Relaxed structures from a DFT study of these cases:
- bis(acetylacetonato)dioxomolybdenum adsorbed on bare Ru(0001)
- the reaction MoO2(acac)2 → C10H13MoO6* + H* (by C-H scission; MoO2(acac)2 = bis(acetylacetonato)dioxomolybdenum) on bare Ru(0001)
- the reaction MoO2(acac)2 → MoO(acac)2* + O* (MoO2(acac)2 = bis(acetylacetonato)dioxomolybdenum) on bare Ru(0001)
- the reaction MoO2(acac)2 → MoO2(acac)* + acac* (MoO2(acac)2 = bis(acetylacetonato)dioxomolybdenum) on bare Ru(0001)

They can include metastable forms and reference structures, such as a clean host or a free molecule. Learned potentials proposed many of the starting structures, and made any amorphous part.

A slab (C10H14MoO6Ru100), relaxed in r2SCAN+rVV10 with the first 50 atoms held:
131
Lattice="13.485 0 0 -6.7425 11.6784 0 0 0 30" pbc="T T F"
Ru 0 1.557 6
Ru 2.697 1.557 6
Ru 5.394 1.557 6
Ru 8.091 1.557 6
Ru 10.788 1.557 6
Ru -1.348 3.893 6
Ru 1.348 3.893 6
Ru 4.045 3.893 6
Ru 6.742 3.893 6
Ru 9.44 3.893 6
Ru -2.697 6.228 6
Ru 0 6.228 6
Ru 2.697 6.228 6
Ru 5.394 6.228 6
Ru 8.091 6.228 6
Ru -4.045 8.564 6
Ru -1.348 8.564 6
Ru 1.348 8.564 6
Ru 4.045 8.564 6
Ru 6.742 8.564 6
Ru -5.394 10.9 6
Ru -2.697 10.9 6
Ru 0 10.9 6
Ru 2.697 10.9 6
Ru 5.394 10.9 6
Ru 1.348 0.779 8.126
Ru 4.045 0.779 8.126
Ru 6.742 0.779 8.126
Ru 9.44 0.779 8.126
Ru 12.136 0.779 8.126
Ru 0 3.114 8.126
Ru 2.697 3.114 8.126
Ru 5.394 3.114 8.126
Ru 8.091 3.114 8.126
Ru 10.788 3.114 8.126
Ru -1.348 5.45 8.126
Ru 1.348 5.45 8.126
Ru 4.045 5.45 8.126
Ru 6.742 5.45 8.126
Ru 9.44 5.45 8.126
Ru -2.697 7.786 8.126
Ru 0 7.786 8.126
Ru 2.697 7.786 8.126
Ru 5.394 7.786 8.126
Ru 8.091 7.786 8.126
Ru -4.045 10.121 8.126
Ru -1.348 10.121 8.126
Ru 1.348 10.121 8.126
Ru 4.045 10.121 8.126
Ru 6.742 10.121 8.126
Ru 2.697 1.558 10.249
Ru 5.393 1.563 10.248
Ru -1.343 3.891 10.24
Ru 1.345 3.892 10.244
Ru 4.047 3.891 10.244
Ru -2.707 6.232 10.244
Ru -4.063 8.566 10.245
Ru -1.337 8.572 10.206
Ru -5.397 10.905 10.239
Ru 2.7 10.902 10.245
Ru 0.001 1.563 10.259
Ru 8.089 1.558 10.255
Ru 10.786 1.557 10.26
Ru 6.739 3.889 10.255
Ru 9.445 3.899 10.258
Ru 0.004 6.239 10.268
Ru 2.703 6.226 10.251
Ru 5.392 6.232 10.257
Ru 8.083 6.228 10.262
Ru 1.349 8.56 10.253
Ru 4.048 8.563 10.253
Ru 6.741 8.562 10.256
Ru -2.686 10.9 10.266
Ru -0.006 10.902 10.262
Ru 5.394 10.903 10.255
Ru 1.354 0.782 12.303
Ru 4.051 0.77 12.3
Ru 6.733 0.772 12.302
Ru 9.429 0.781 12.305
Ru 12.141 0.776 12.301
Ru 0.015 3.089 12.297
Ru 2.699 3.111 12.304
Ru 5.376 3.102 12.296
Ru 8.096 3.066 12.287
Ru 10.789 3.071 12.297
Ru 4.028 5.448 12.297
Ru 6.697 5.421 12.332
Ru 9.444 5.441 12.33
Ru 1.391 5.45 12.294
Ru -2.722 7.791 12.298
Ru 0.068 7.753 12.349
Ru 2.687 7.784 12.303
Ru 5.348 7.812 12.295
Ru 1.395 10.149 12.294
Ru 4.044 10.114 12.301
Ru 6.726 10.145 12.292
Ru -4.071 10.167 12.282
Ru -1.319 5.41 12.386
Ru 8.086 7.825 12.391
Ru -1.348 10.186 12.353
O -1.36 8.454 13.63
H 6.315 5.44 14.342
O -1.371 5.146 14.374
O 9.576 5.841 14.453
C 8.351 6.346 14.481
C 8.092 7.747 14.649
Mo -1.989 6.822 14.677
H 7.66 4.35 14.885
C 7.287 5.371 14.907
H 7.056 8.002 14.854
C -4.445 8.638 15.241
H -5.894 10.232 15.373
H 2.299 6.734 15.505
O -3.244 8.327 15.474
H -4.191 10.741 15.469
O -0.263 7.393 15.575
C -4.907 9.967 15.75
H 6.963 5.618 15.925
C 0.403 6.683 16.419
C 1.856 7.01 16.47
O -2.412 6.039 16.589
H 1.987 8.089 16.569
H -4.93 9.922 16.844
C -0.157 5.702 17.229
C -1.538 5.488 17.332
H 2.373 6.488 17.272
H 10.98 3.699 17.894
H 0.494 5.172 17.909
C -2.083 4.578 18.388
H -2.902 5.076 18.91
H -1.324 4.261 19.099

A slab (C10H14MoO6Ru100), relaxed in r2SCAN+rVV10 with the first 50 atoms held:
131
Lattice="13.485 0 0 -6.7425 11.6784 0 0 0 30" pbc="T T F"
Ru 0 1.557 6
Ru 2.697 1.557 6
Ru 5.394 1.557 6
Ru 8.091 1.557 6
Ru 10.788 1.557 6
Ru -1.348 3.893 6
Ru 1.348 3.893 6
Ru 4.045 3.893 6
Ru 6.742 3.893 6
Ru 9.44 3.893 6
Ru -2.697 6.228 6
Ru 0 6.228 6
Ru 2.697 6.228 6
Ru 5.394 6.228 6
Ru 8.091 6.228 6
Ru -4.045 8.564 6
Ru -1.348 8.564 6
Ru 1.348 8.564 6
Ru 4.045 8.564 6
Ru 6.742 8.564 6
Ru -5.394 10.9 6
Ru -2.697 10.9 6
Ru 0 10.9 6
Ru 2.697 10.9 6
Ru 5.394 10.9 6
Ru 1.348 0.779 8.126
Ru 4.045 0.779 8.126
Ru 6.742 0.779 8.126
Ru 9.44 0.779 8.126
Ru 12.136 0.779 8.126
Ru 0 3.114 8.126
Ru 2.697 3.114 8.126
Ru 5.394 3.114 8.126
Ru 8.091 3.114 8.126
Ru 10.788 3.114 8.126
Ru -1.348 5.45 8.126
Ru 1.348 5.45 8.126
Ru 4.045 5.45 8.126
Ru 6.742 5.45 8.126
Ru 9.44 5.45 8.126
Ru -2.697 7.786 8.126
Ru 0 7.786 8.126
Ru 2.697 7.786 8.126
Ru 5.394 7.786 8.126
Ru 8.091 7.786 8.126
Ru -4.045 10.121 8.126
Ru -1.348 10.121 8.126
Ru 1.348 10.121 8.126
Ru 4.045 10.121 8.126
Ru 6.742 10.121 8.126
Ru 5.393 1.549 10.226
Ru 0.003 1.56 10.25
Ru 2.698 1.558 10.25
Ru 8.09 1.551 10.243
Ru 6.748 3.875 10.223
Ru 5.378 6.243 10.239
Ru 8.097 6.229 10.245
Ru -4.041 8.57 10.245
Ru 10.786 1.561 10.25
Ru -1.345 3.891 10.26
Ru 1.345 3.891 10.256
Ru 4.047 3.885 10.252
Ru 9.444 3.887 10.257
Ru -2.704 6.222 10.263
Ru -0.009 6.226 10.258
Ru 2.689 6.231 10.265
Ru -1.346 8.561 10.261
Ru 1.349 8.56 10.256
Ru 4.04 8.571 10.254
Ru 6.735 8.573 10.253
Ru -5.4 10.899 10.251
Ru -2.702 10.9 10.257
Ru -0.002 10.89 10.257
Ru 2.699 10.901 10.258
Ru 5.397 10.9 10.254
Ru 6.745 0.74 12.287
Ru 1.35 0.781 12.306
Ru 4.042 0.78 12.297
Ru 9.452 0.754 12.293
Ru 12.141 0.78 12.302
Ru 0.011 3.113 12.308
Ru 2.68 3.108 12.299
Ru 5.408 3.114 12.334
Ru 10.827 3.097 12.304
Ru 1.325 5.448 12.306
Ru 6.662 5.45 12.256
Ru 9.416 5.429 12.335
Ru -1.34 5.454 12.303
Ru 4.002 5.46 12.292
Ru -2.662 7.804 12.297
Ru 0.004 7.781 12.307
Ru 2.674 7.792 12.304
Ru 8.142 7.811 12.304
Ru -1.352 10.12 12.302
Ru 1.345 10.126 12.304
Ru -4.025 10.156 12.294
Ru 4.027 10.15 12.299
Ru 6.739 10.167 12.297
Ru 8.11 3.075 12.385
Ru 5.368 7.818 12.365
O 5.93 5.103 14.173
O 8.4 7.717 14.279
C 5.929 3.696 14.354
O 8.619 5.198 14.403
O 5.639 7.562 14.38
C 7.276 3.136 14.494
C 8.508 3.836 14.505
H 10.641 3.536 14.726
H 7.31 2.135 14.914
Mo 7.079 6.673 14.913
H 3.926 3.683 15.131
H 9.646 2.139 15.214
C 9.696 3.227 15.201
H 4.826 2.187 15.405
C 4.907 3.275 15.383
H 9.736 3.607 16.23
H 5.194 3.636 16.378
O 7.186 8.118 16.459
O 7.022 5.453 16.554
C 7.328 8.047 17.714
C 7.22 5.612 17.818
H -5.195 9.906 18.028
H 7.887 3.62 18.122
H 6.546 9.958 18.185
C 7.388 6.84 18.431
C 7.429 9.361 18.421
H 6.22 3.908 18.59
C 7.224 4.341 18.603
H 7.532 6.873 19.5
H 7.523 9.248 19.498
H 7.53 4.5 19.634

A slab (C10H14MoO6Ru100), relaxed in r2SCAN+rVV10 with the first 50 atoms held:
131
Lattice="13.485 0 0 -6.7425 11.6784 0 0 0 30" pbc="T T F"
Ru 0 1.557 6
Ru 2.697 1.557 6
Ru 5.394 1.557 6
Ru 8.091 1.557 6
Ru 10.788 1.557 6
Ru -1.348 3.893 6
Ru 1.348 3.893 6
Ru 4.045 3.893 6
Ru 6.742 3.893 6
Ru 9.44 3.893 6
Ru -2.697 6.228 6
Ru 0 6.228 6
Ru 2.697 6.228 6
Ru 5.394 6.228 6
Ru 8.091 6.228 6
Ru -4.045 8.564 6
Ru -1.348 8.564 6
Ru 1.348 8.564 6
Ru 4.045 8.564 6
Ru 6.742 8.564 6
Ru -5.394 10.9 6
Ru -2.697 10.9 6
Ru 0 10.9 6
Ru 2.697 10.9 6
Ru 5.394 10.9 6
Ru 1.348 0.779 8.126
Ru 4.045 0.779 8.126
Ru 6.742 0.779 8.126
Ru 9.44 0.779 8.126
Ru 12.136 0.779 8.126
Ru 0 3.114 8.126
Ru 2.697 3.114 8.126
Ru 5.394 3.114 8.126
Ru 8.091 3.114 8.126
Ru 10.788 3.114 8.126
Ru -1.348 5.45 8.126
Ru 1.348 5.45 8.126
Ru 4.045 5.45 8.126
Ru 6.742 5.45 8.126
Ru 9.44 5.45 8.126
Ru -2.697 7.786 8.126
Ru 0 7.786 8.126
Ru 2.697 7.786 8.126
Ru 5.394 7.786 8.126
Ru 8.091 7.786 8.126
Ru -4.045 10.121 8.126
Ru -1.348 10.121 8.126
Ru 1.348 10.121 8.126
Ru 4.045 10.121 8.126
Ru 6.742 10.121 8.126
Ru 8.089 1.563 10.25
Ru 4.047 3.893 10.246
Ru -2.699 6.233 10.243
Ru -4.043 8.562 10.246
Ru 1.342 8.557 10.216
Ru -2.701 10.901 10.249
Ru 0.006 10.909 10.239
Ru 5.4 10.908 10.237
Ru -0.01 1.553 10.256
Ru 2.695 1.558 10.253
Ru 5.389 1.559 10.258
Ru 10.785 1.56 10.262
Ru -1.349 3.894 10.258
Ru 1.346 3.885 10.254
Ru 6.742 3.896 10.255
Ru 9.443 3.895 10.253
Ru -0.005 6.24 10.265
Ru 2.7 6.225 10.253
Ru 5.398 6.227 10.25
Ru 8.091 6.234 10.251
Ru 4.035 8.545 10.258
Ru -1.34 8.557 10.265
Ru 6.748 8.565 10.252
Ru -5.388 10.905 10.251
Ru 2.691 10.91 10.255
Ru 1.374 0.795 12.29
Ru 4.038 0.774 12.303
Ru 6.706 0.789 12.289
Ru 0.01 3.131 12.298
Ru 2.703 3.121 12.301
Ru 5.385 3.118 12.301
Ru 8.058 3.157 12.291
Ru 10.802 3.162 12.298
Ru 1.345 5.39 12.298
Ru -1.342 5.468 12.298
Ru 4.037 5.461 12.3
Ru 6.751 5.458 12.304
Ru 9.433 5.464 12.294
Ru 2.765 7.727 12.348
Ru 5.396 7.745 12.29
Ru -2.688 7.785 12.303
Ru 8.099 7.78 12.3
Ru -4.027 10.115 12.295
Ru 4.096 10.096 12.283
Ru 6.795 10.102 12.297
Ru -1.393 10.155 12.292
Ru 1.347 10.172 12.349
Ru 12.154 0.775 12.438
Ru 9.368 0.852 12.419
Ru -0.052 7.765 12.358
O 1.423 8.627 13.628
O 4.312 10.269 14.339
O 9.075 0.375 14.431
C 10.041 1.32 14.481
H 6.976 10.058 14.533
C 5.19 11.307 14.454
C 11.455 0.957 14.556
H 8.598 2.852 14.941
Mo 2.195 10.014 14.928
H 12.101 1.687 15.032
H 10.286 3.408 14.995
H 0.46 0.047 15.125
C 6.494 10.899 15.075
C 9.619 2.567 15.208
H 4.879 6.45 15.49
O 2.956 8.248 15.566
O 0.756 10.188 15.759
H 6.306 10.5 16.079
H 9.647 2.36 16.286
H 3.515 5.914 16.446
C 4.356 6.609 16.443
C 3.851 8.011 16.46
O 3.154 10.862 16.619
H 5.03 6.397 17.268
C 4.346 8.946 17.363
C 3.962 10.294 17.418
H 11.847 0.311 17.982
H 5.074 8.604 18.084
C 4.538 11.192 18.47
H 3.723 11.669 19.017
H 5.187 10.662 19.164

A slab (C10H14MoO6Ru100), relaxed in r2SCAN+rVV10 with the first 50 atoms held:
131
Lattice="13.485 0 0 -6.7425 11.6784 0 0 0 30" pbc="T T F"
Ru 0 1.557 6
Ru 2.697 1.557 6
Ru 5.394 1.557 6
Ru 8.091 1.557 6
Ru 10.788 1.557 6
Ru -1.348 3.893 6
Ru 1.348 3.893 6
Ru 4.045 3.893 6
Ru 6.742 3.893 6
Ru 9.44 3.893 6
Ru -2.697 6.228 6
Ru 0 6.228 6
Ru 2.697 6.228 6
Ru 5.394 6.228 6
Ru 8.091 6.228 6
Ru -4.045 8.564 6
Ru -1.348 8.564 6
Ru 1.348 8.564 6
Ru 4.045 8.564 6
Ru 6.742 8.564 6
Ru -5.394 10.9 6
Ru -2.697 10.9 6
Ru 0 10.9 6
Ru 2.697 10.9 6
Ru 5.394 10.9 6
Ru 1.348 0.779 8.126
Ru 4.045 0.779 8.126
Ru 6.742 0.779 8.126
Ru 9.44 0.779 8.126
Ru 12.136 0.779 8.126
Ru 0 3.114 8.126
Ru 2.697 3.114 8.126
Ru 5.394 3.114 8.126
Ru 8.091 3.114 8.126
Ru 10.788 3.114 8.126
Ru -1.348 5.45 8.126
Ru 1.348 5.45 8.126
Ru 4.045 5.45 8.126
Ru 6.742 5.45 8.126
Ru 9.44 5.45 8.126
Ru -2.697 7.786 8.126
Ru 0 7.786 8.126
Ru 2.697 7.786 8.126
Ru 5.394 7.786 8.126
Ru 8.091 7.786 8.126
Ru -4.045 10.121 8.126
Ru -1.348 10.121 8.126
Ru 1.348 10.121 8.126
Ru 4.045 10.121 8.126
Ru 6.742 10.121 8.126
Ru -0.024 1.56 10.241
Ru 2.724 1.571 10.201
Ru 10.781 1.559 10.247
Ru 0.003 6.229 10.243
Ru 2.694 6.229 10.248
Ru 5.392 6.232 10.244
Ru -4.05 8.553 10.249
Ru -5.406 10.892 10.238
Ru 5.387 10.906 10.229
Ru 5.399 1.553 10.257
Ru 8.085 1.551 10.253
Ru -1.348 3.894 10.251
Ru 1.356 3.886 10.255
Ru 4.044 3.891 10.259
Ru 6.741 3.894 10.261
Ru 9.442 3.888 10.256
Ru -2.701 6.221 10.251
Ru 8.093 6.235 10.262
Ru 6.753 8.548 10.258
Ru -1.344 8.562 10.254
Ru 1.345 8.559 10.25
Ru 4.05 8.567 10.264
Ru -2.698 10.912 10.267
Ru -0.003 10.9 10.255
Ru 2.699 10.902 10.261
Ru 1.365 0.841 12.293
Ru 6.733 0.77 12.306
Ru 9.408 0.782 12.299
Ru -0.022 3.138 12.293
Ru 2.706 3.141 12.304
Ru 5.414 3.135 12.302
Ru 8.092 3.107 12.303
Ru 10.798 3.101 12.3
Ru -1.333 5.426 12.293
Ru 1.348 5.447 12.3
Ru 6.728 5.416 12.297
Ru 9.447 5.387 12.293
Ru 4.046 5.461 12.302
Ru -2.661 7.753 12.307
Ru 0.017 7.78 12.294
Ru 2.692 7.786 12.299
Ru 5.367 7.771 12.296
Ru -4.02 10.092 12.321
Ru -1.306 10.138 12.292
Ru 1.339 10.113 12.304
Ru 4.011 10.106 12.298
Ru 4.034 0.753 12.373
Ru 12.169 0.78 12.361
Ru 6.708 10.127 12.354
Ru 8.068 7.748 12.484
O 2.565 0.948 13.916
O 6.082 11.247 13.893
H -2.238 7.787 14.298
C -4.396 8.336 14.383
O -4.186 9.697 14.364
Mo -5.509 11.283 14.525
C 7.789 7.812 14.704
H 7.751 6.752 14.94
C -3.175 7.627 14.9
H -3.336 6.558 15.023
H 0.235 3.923 15.204
O 0.355 1.25 15.411
C 6.793 8.584 15.394
H 4.687 8.443 15.515
H 5.501 6.862 15.6
O 6.942 9.795 15.695
C 5.558 7.907 15.901
H -2.902 8.083 15.86
C 0.912 2.152 16.132
C 0.168 3.444 16.192
O -4.334 11.381 16.265
H -0.891 3.254 16.373
C 2.102 1.976 16.832
C 2.751 0.743 16.916
H 0.57 4.123 16.941
H 5.528 7.993 16.99
H 4.81 0.38 17.216
H 2.476 2.798 17.424
C 3.923 0.56 17.829
H -2.97 11.35 18.443
H 4.094 1.427 18.463

A slab (C10H14MoO6Ru100), relaxed in r2SCAN+rVV10 with the first 50 atoms held:
131
Lattice="13.485 0 0 -6.7425 11.6784 0 0 0 30" pbc="T T F"
Ru 0 1.557 6
Ru 2.697 1.557 6
Ru 5.394 1.557 6
Ru 8.091 1.557 6
Ru 10.788 1.557 6
Ru -1.348 3.893 6
Ru 1.348 3.893 6
Ru 4.045 3.893 6
Ru 6.742 3.893 6
Ru 9.44 3.893 6
Ru -2.697 6.228 6
Ru 0 6.228 6
Ru 2.697 6.228 6
Ru 5.394 6.228 6
Ru 8.091 6.228 6
Ru -4.045 8.564 6
Ru -1.348 8.564 6
Ru 1.348 8.564 6
Ru 4.045 8.564 6
Ru 6.742 8.564 6
Ru -5.394 10.9 6
Ru -2.697 10.9 6
Ru 0 10.9 6
Ru 2.697 10.9 6
Ru 5.394 10.9 6
Ru 1.348 0.779 8.126
Ru 4.045 0.779 8.126
Ru 6.742 0.779 8.126
Ru 9.44 0.779 8.126
Ru 12.136 0.779 8.126
Ru 0 3.114 8.126
Ru 2.697 3.114 8.126
Ru 5.394 3.114 8.126
Ru 8.091 3.114 8.126
Ru 10.788 3.114 8.126
Ru -1.348 5.45 8.126
Ru 1.348 5.45 8.126
Ru 4.045 5.45 8.126
Ru 6.742 5.45 8.126
Ru 9.44 5.45 8.126
Ru -2.697 7.786 8.126
Ru 0 7.786 8.126
Ru 2.697 7.786 8.126
Ru 5.394 7.786 8.126
Ru 8.091 7.786 8.126
Ru -4.045 10.121 8.126
Ru -1.348 10.121 8.126
Ru 1.348 10.121 8.126
Ru 4.045 10.121 8.126
Ru 6.742 10.121 8.126
Ru 6.743 3.889 10.245
Ru -2.692 6.227 10.248
Ru -0.003 6.228 10.244
Ru -1.348 8.564 10.249
Ru 1.349 8.568 10.245
Ru 6.742 8.551 10.206
Ru -5.383 10.915 10.243
Ru -2.692 10.9 10.239
Ru 2.692 10.896 10.239
Ru 5.402 10.905 10.243
Ru 10.79 1.55 10.258
Ru 0.003 1.564 10.262
Ru 2.695 1.56 10.256
Ru 5.395 1.555 10.255
Ru 8.092 1.559 10.26
Ru -1.35 3.898 10.256
Ru 1.351 3.893 10.256
Ru 4.043 3.892 10.253
Ru 9.44 3.894 10.255
Ru 2.69 6.225 10.252
Ru 5.388 6.231 10.253
Ru 8.095 6.234 10.262
Ru -4.052 8.555 10.266
Ru 4.052 8.555 10.268
Ru 0.005 10.896 10.259
Ru 4.073 0.781 12.292
Ru 6.737 0.777 12.301
Ru 9.401 0.8 12.297
Ru 12.125 0.777 12.326
Ru 2.743 3.141 12.293
Ru 5.386 3.118 12.301
Ru 8.097 3.122 12.305
Ru 10.742 3.136 12.287
Ru -0.005 3.164 12.334
Ru 6.742 5.397 12.293
Ru -1.353 5.472 12.296
Ru 1.354 5.467 12.297
Ru 4.047 5.459 12.305
Ru 9.437 5.461 12.302
Ru 5.331 7.742 12.348
Ru -2.708 7.784 12.301
Ru -0.006 7.787 12.304
Ru 2.675 7.75 12.295
Ru -3.994 10.12 12.282
Ru -1.35 10.115 12.302
Ru 1.318 10.121 12.297
Ru 6.76 10.14 12.297
Ru 1.384 0.761 12.395
Ru 8.143 7.755 12.354
Ru 3.995 10.117 12.386
O 6.646 8.631 13.63
H 0.223 3.502 14.293
O 12.424 0.475 14.447
O 3.793 10.311 14.371
C 0 1.274 14.467
C 1.336 0.783 14.651
Mo 5.553 10 14.674
H 2.082 1.545 14.858
C -0.301 2.689 14.881
H -1.373 2.871 14.896
C -5.125 11.195 15.25
H -3.018 11.637 15.398
H 3.301 6.35 15.479
H -3.441 9.91 15.479
O 7.481 10.319 15.481
O 5.171 8.222 15.568
C -3.748 10.917 15.767
H 0.115 2.87 15.879
C 3.761 6.585 16.448
C 4.216 8.004 16.405
H 4.625 5.925 16.545
O 5.081 10.759 16.585
H -3.783 10.952 16.861
H 3.047 6.4 17.246
C 3.647 8.981 17.213
C 4.161 10.28 17.324
H 9.857 0.343 17.892
H 2.856 8.685 17.887
C 3.648 11.204 18.383
H 4.489 11.646 18.919
H 2.98 10.707 19.082

A slab (C10H14MoO6Ru100), relaxed in r2SCAN+rVV10 with the first 50 atoms held:
131
Lattice="13.485 0 0 -6.7425 11.6784 0 0 0 30" pbc="T T F"
Ru 0 1.557 6
Ru 2.697 1.557 6
Ru 5.394 1.557 6
Ru 8.091 1.557 6
Ru 10.788 1.557 6
Ru -1.348 3.893 6
Ru 1.348 3.893 6
Ru 4.045 3.893 6
Ru 6.742 3.893 6
Ru 9.44 3.893 6
Ru -2.697 6.228 6
Ru 0 6.228 6
Ru 2.697 6.228 6
Ru 5.394 6.228 6
Ru 8.091 6.228 6
Ru -4.045 8.564 6
Ru -1.348 8.564 6
Ru 1.348 8.564 6
Ru 4.045 8.564 6
Ru 6.742 8.564 6
Ru -5.394 10.9 6
Ru -2.697 10.9 6
Ru 0 10.9 6
Ru 2.697 10.9 6
Ru 5.394 10.9 6
Ru 1.348 0.779 8.126
Ru 4.045 0.779 8.126
Ru 6.742 0.779 8.126
Ru 9.44 0.779 8.126
Ru 12.136 0.779 8.126
Ru 0 3.114 8.126
Ru 2.697 3.114 8.126
Ru 5.394 3.114 8.126
Ru 8.091 3.114 8.126
Ru 10.788 3.114 8.126
Ru -1.348 5.45 8.126
Ru 1.348 5.45 8.126
Ru 4.045 5.45 8.126
Ru 6.742 5.45 8.126
Ru 9.44 5.45 8.126
Ru -2.697 7.786 8.126
Ru 0 7.786 8.126
Ru 2.697 7.786 8.126
Ru 5.394 7.786 8.126
Ru 8.091 7.786 8.126
Ru -4.045 10.121 8.126
Ru -1.348 10.121 8.126
Ru 1.348 10.121 8.126
Ru 4.045 10.121 8.126
Ru 6.742 10.121 8.126
Ru 0.011 1.564 10.207
Ru 10.771 1.558 10.246
Ru 4.048 3.896 10.245
Ru 9.436 3.898 10.239
Ru -2.697 6.23 10.249
Ru -0.001 6.234 10.248
Ru -4.049 8.563 10.245
Ru -1.348 8.562 10.245
Ru 6.748 8.563 10.239
Ru 5.384 10.904 10.245
Ru 2.697 1.552 10.253
Ru 5.396 1.557 10.253
Ru 8.089 1.555 10.256
Ru -1.337 3.893 10.266
Ru 1.342 3.895 10.262
Ru 6.743 3.896 10.254
Ru 2.695 6.229 10.255
Ru 5.391 6.229 10.26
Ru 8.092 6.235 10.259
Ru 1.345 8.561 10.256
Ru 4.051 8.57 10.258
Ru -5.39 10.91 10.267
Ru -2.691 10.897 10.251
Ru -0.002 10.903 10.256
Ru 2.689 10.9 10.262
Ru 1.415 0.746 12.348
Ru 4.035 0.778 12.303
Ru 6.695 0.806 12.294
Ru 12.112 0.785 12.3
Ru 2.743 3.142 12.293
Ru 5.393 3.107 12.301
Ru 8.075 3.138 12.292
Ru 10.763 3.16 12.281
Ru -1.343 5.443 12.301
Ru 1.339 5.444 12.303
Ru 6.746 5.448 12.3
Ru 4.035 5.452 12.305
Ru 9.445 5.453 12.302
Ru 2.701 7.737 12.286
Ru 5.395 7.743 12.296
Ru -2.696 7.781 12.305
Ru -0.017 7.772 12.295
Ru 8.105 7.761 12.296
Ru -4.003 10.122 12.294
Ru -1.367 10.119 12.297
Ru 1.305 10.092 12.334
Ru 4.05 10.113 12.33
Ru 9.436 0.821 12.392
Ru 0.001 3.176 12.351
Ru 6.772 10.081 12.386
O -0.011 1.439 13.635
H 0.906 10.113 14.305
O 6.708 9.809 14.372
O 4.169 10.513 14.449
C 2.945 11.026 14.471
C 9.438 0.751 14.648
Mo 6.096 11.487 14.678
H 8.403 1.011 14.856
H 2.248 9.036 14.891
C 1.873 10.057 14.886
C 10.391 1.634 15.244
H 8.938 3.223 15.407
H 10.641 3.741 15.432
O 11.589 1.314 15.48
H -3.1 11.428 15.507
O 1.079 0.372 15.577
C 9.94 2.967 15.751
H 1.518 10.321 15.89
C -4.997 11.338 16.419
C -3.546 11.674 16.479
H 3.318 1.072 16.61
O 5.673 10.695 16.588
H 9.961 2.937 16.846
C -5.555 10.35 17.22
C 6.549 10.136 17.324
H -3.026 11.134 17.267
H 5.577 8.346 17.875
H -4.903 9.815 17.895
C 6.007 9.219 18.375
H 5.195 9.715 18.909
H 6.77 8.891 19.076

A slab (C10H14MoO6Ru100, net moment 0.3 μB), relaxed in r2SCAN+rVV10 with the first 50 atoms held:
131
Lattice="13.485 0 0 -6.7425 11.6784 0 0 0 30" pbc="T T F"
Ru 0 1.557 6
Ru 2.697 1.557 6
Ru 5.394 1.557 6
Ru 8.091 1.557 6
Ru 10.788 1.557 6
Ru -1.348 3.893 6
Ru 1.348 3.893 6
Ru 4.045 3.893 6
Ru 6.742 3.893 6
Ru 9.44 3.893 6
Ru -2.697 6.228 6
Ru 0 6.228 6
Ru 2.697 6.228 6
Ru 5.394 6.228 6
Ru 8.091 6.228 6
Ru -4.045 8.564 6
Ru -1.348 8.564 6
Ru 1.348 8.564 6
Ru 4.045 8.564 6
Ru 6.742 8.564 6
Ru -5.394 10.9 6
Ru -2.697 10.9 6
Ru 0 10.9 6
Ru 2.697 10.9 6
Ru 5.394 10.9 6
Ru 1.348 0.779 8.126
Ru 4.045 0.779 8.126
Ru 6.742 0.779 8.126
Ru 9.44 0.779 8.126
Ru 12.136 0.779 8.126
Ru 0 3.114 8.126
Ru 2.697 3.114 8.126
Ru 5.394 3.114 8.126
Ru 8.091 3.114 8.126
Ru 10.788 3.114 8.126
Ru -1.348 5.45 8.126
Ru 1.348 5.45 8.126
Ru 4.045 5.45 8.126
Ru 6.742 5.45 8.126
Ru 9.44 5.45 8.126
Ru -2.697 7.786 8.126
Ru 0 7.786 8.126
Ru 2.697 7.786 8.126
Ru 5.394 7.786 8.126
Ru 8.091 7.786 8.126
Ru -4.045 10.121 8.126
Ru -1.348 10.121 8.126
Ru 1.348 10.121 8.126
Ru 4.045 10.121 8.126
Ru 6.742 10.121 8.126
Ru 2.706 1.565 10.189
Ru 8.091 1.559 10.245
Ru -1.355 3.897 10.243
Ru 0.006 6.227 10.248
Ru 2.694 6.229 10.245
Ru 5.392 6.223 10.238
Ru 1.345 8.561 10.244
Ru 6.754 8.556 10.235
Ru -0.001 10.899 10.249
Ru 5.379 10.906 10.202
Ru 0.006 1.544 10.296
Ru 5.394 1.552 10.261
Ru 10.791 1.56 10.256
Ru 1.355 3.892 10.266
Ru 4.034 3.894 10.264
Ru 6.75 3.897 10.254
Ru 9.443 3.897 10.252
Ru -2.695 6.232 10.26
Ru 8.092 6.227 10.251
Ru -4.043 8.559 10.253
Ru -1.351 8.567 10.251
Ru 4.036 8.57 10.262
Ru -5.393 10.906 10.255
Ru -2.711 10.903 10.289
Ru 2.695 10.895 10.262
Ru 6.736 0.777 12.305
Ru 9.396 0.812 12.293
Ru 8.095 3.11 12.302
Ru 10.796 3.117 12.304
Ru -0.057 3.156 12.309
Ru 5.454 3.153 12.29
Ru 1.355 5.442 12.308
Ru 4.034 5.444 12.307
Ru 6.727 5.445 12.292
Ru 9.446 5.424 12.295
Ru -1.338 5.452 12.301
Ru 5.376 7.738 12.277
Ru -2.654 7.764 12.295
Ru -0.002 7.778 12.296
Ru 2.698 7.797 12.3
Ru 1.353 10.115 12.299
Ru 6.739 10.107 12.295
Ru -1.315 10.15 12.299
Ru 1.318 0.762 12.433
Ru 4.14 0.755 12.354
Ru 12.144 0.854 12.384
Ru 2.702 3.214 12.36
Ru 8.064 7.787 12.366
Ru -4.027 10.095 12.442
Ru 3.954 10.064 12.354
O 2.808 1.63 13.501
O 5.392 10.885 13.593
C -4.111 9.214 14.485
O -4.482 10.498 14.469
C 8.344 8.171 14.588
Mo -6.427 11.458 14.591
H 8.724 7.174 14.805
H -2.376 7.986 14.913
H -2.081 9.741 14.986
H 10.71 3.05 15.128
C 7.118 8.461 15.238
C -2.807 8.953 15.196
O 12.378 0.999 15.354
H 5.236 7.481 15.43
H 6.63 6.377 15.474
O 6.704 9.647 15.49
O 1.503 0.902 15.746
H 3.257 2.946 15.715
C 6.265 7.357 15.777
C -1.034 2.158 15.918
C 11.137 2.827 16.118
C 1.39 2.104 16.195
C 0.166 2.764 16.273
H -3.003 8.929 16.277
H 10.439 2.145 16.607
C 2.665 2.749 16.616
H 0.14 3.764 16.682
H 11.226 3.752 16.683
H 6.251 7.43 16.869
H 2.496 3.683 17.146
H 3.245 2.061 17.233
